First-principles data

formula & case & method & remark & result \\
\hline
α-cristobalite SiO2(101) with 4.9 single silanols per nm² & reaction O-SiH2(NEt2)* + NH2 → O-SiH(NEt2)* + NH3 (hydrogen abstraction by a radical; following O-H* + SiH2(NEt2)2 → O-SiH2(NEt2)* + HNEt2; the grafted Si is bonded to one O of the surface), 1.63 nm² cell & HSE06-D3(BJ)//r²SCAN+rVV10 with a ωB97M-V cluster correction & not checked against measurements & overall reaction energy ΔE (isolated reactants → isolated products) -0.70 eV; relative energy of the adsorbed product state before desorption (separated reactants = 0) -1.23 eV; E_des of the gas-phase product 0.53 eV \\
reaction Rh(EtCp)(cod)* + O* → Rh(cyclo[CH2CH2CHCHCH2CHCHCH])(EtCp)* + OH* on Rh(211) & cod: 1,5-cyclooctadiene & optB88-vdW//rev-vdW-DF2 & this method puts whole depositions too far uphill & surface reaction energy ΔE, each adsorbate in its own cell -1.16 eV \\
CH3C(C)C(CH2)CH2 + O → CH3C(C)C(CH)CH2 + OH reaction with all species adsorbed on Ru(10-15) & - & optB88-vdW//rev-vdW-DF2 & not checked against measurements & surface reaction energy ΔE, each adsorbate in its own cell 0.80 eV \\
TiI4* + SiH3* -> TiI3* + SiH3I* on Si-terminated C54-TiSi2 (111) & - & RPBE//rev-vdW-DF2 & this method puts whole depositions too far uphill; a pose with a barely broken bond is lower & surface reaction energy ΔE, each adsorbate in its own cell -0.14 eV \\
amorphous HfO2 with 6.7 OH/nm² & reaction O-H* + Ru(EtCp)2 → O-Ru(EtCp)* + EtCpH (Ru(EtCp)2 = bis(ethylcyclopentadienyl)ruthenium) at a full inhibitor layer of butanethiol (bound by BuSH + OH* → C4H9S* + H2O; 3.3 per nm²), less one molecule per cell,, 1.19 nm² cell & optB88-vdW//r²SCAN+rVV10 & not checked against measurements; one patch of a glass that a learned potential made & reaction energy before product desorption, relative to the separated reactants -0.11 eV; overall reaction energy, separated reactants to separated products 1.73 eV \\
the reaction Al(N(CH3)2)3* → Al(N(CH3)2)2* + N(CH3)2* on Al/Ir-terminated IrAl(110) & - & r²SCAN+rVV10//rev-vdW-DF2 & this method puts whole depositions too far uphill & surface reaction energy ΔE, each adsorbate in its own cell -0.28 eV \\
the reaction NHNH* → NHN* + H* on Hf/N-terminated HfN(100) & - & r²SCAN+rVV10//rev-vdW-DF2 & not checked against measurements; the program warned about an electronic state & surface reaction energy ΔE, each adsorbate in its own cell 0.17 eV \\
amorphous Si36N22C28H54 (SiCN:H, [H] = 39 at.%) & reaction Si-CH3 + NH3 → Si-NH2 + CH4 of one molecule with one Si-CH3 bond, at one 1.87 Å bond picked as typical, with the attacked Si bonded to 1 N and 3 C, and the leaving C to 3 H and 1 Si at angles of 105°, 113° and 116° to the bond & PBE0-D3(BJ) on r²SCAN+rVV10 geometries & the same calculation in r2SCAN+rVV10 missed its lab check on reaction energies; the glass is a bond-switching model & net reaction energy (zero at infinitely separated molecule and glass, byproduct evolved as free gas, exothermic negative) -0.75 eV \\
CFC(O)CCO* fragmentation step giving CFCO* + CCO* on an Cu(111) slab & - & optB88-vdW//rev-vdW-DF2 & not checked against measurements & surface reaction energy ΔE, each adsorbate in its own cell 0.21 eV \\
CH3CCHC(CH)O* → CH3CCHC(C)O* + H* on Mo(321) & - & r²SCAN+rVV10//rev-vdW-DF2 & not checked against measurements & surface reaction energy ΔE, each adsorbate in its own cell -0.72 eV \\
Si(110), with one H on each top Si atom & reaction Si-H* + SiH3Me → Si-SiH2Me* + H2 (SiH3Me = methylsilane), 1.25 nm² cell & ωB97M-V//r²SCAN+rVV10 & not checked against measurements & reaction energy before product desorption, relative to the separated reactants -0.04 eV; overall reaction energy, separated reactants to separated products 0.01 eV; E_des of the gaseous product 0.05 eV \\
amorphous phosphosilicate with a 1:8 phosphorus-to-silicon atom ratio (represented by Si32P4O74) & reaction P-O + HF → P-F + H-O of one molecule with one P-O bond, at one 1.56 Å bond picked as typical, with the attacked P bonded to 4 O, and the leaving O to 1 P and 1 Si at an angle of 143° to the bond & r²SCAN+rVV10 & this method missed its lab check on reaction energies; the glass is a bond-switching model & energy of the product minus that of the free molecule plus the empty glass -0.22 eV \\
reaction Cu(dmap)2* → Cu(CH3N(CH3)CH2C(CH3)O)(dmap)* + H* on Al-terminated θ-CuAl2(001) & dmap: 1-dimethylamino-2-propoxide & r²SCAN+rVV10//rev-vdW-DF2 & this method puts whole depositions too far uphill; a bond is so stretched that an adsorbate may be little more than its pieces & surface reaction energy ΔE, each adsorbate in its own cell 0.02 eV \\
reaction Ti(N(CH3)2)Cl* → Ti(N(CH3)2)* + Cl* on Al-terminated Al3Ti(110) & - & RPBE//rev-vdW-DF2 & this method puts whole depositions too far uphill; the program warned about an electronic state & surface reaction energy ΔE, each adsorbate in its own cell 0.90 eV \\
the reaction CH3C(N)NH2* → CH3C(N)NH* + H* on Al/Co-terminated CoAl(110) & - & rev-vdW-DF2 & not checked against measurements & surface reaction energy ΔE, each adsorbate in its own cell -0.33 eV \\
Si0.5Ge0.5(100)-2×1 capped with one F per dimer atom & etch step F(g) → F (on the site's own Ge), with none of the surface's bonds parted (the first reaction of F• near the Ge-Ge back bond of (*Ge)2GeF2; once the site has reacted with 1 F2), 1.22 nm² cell & RPBE//r²SCAN+rVV10 & not checked against measurements; its electronic state is in doubt; one random arrangement of the alloy & product energy with respect to the separated reactants -3.00 eV \\